[rev-vdW-DF2] WO2 (P63/mmc), sheet, 1 layer: average nearest-neighbour interatomic distance = 2.051 Å, distance between the outermost atomic planes = 2.478 Å, cell length a = 2.830 Å
[PBE+D3(BJ)] ZrSnSSe3 (Cm), sheet, 2 layers: average nearest-neighbour interatomic distance = 2.633 Å, distance between the outermost atomic planes = 9.461 Å, average layer spacing d_avg = 6.066 Å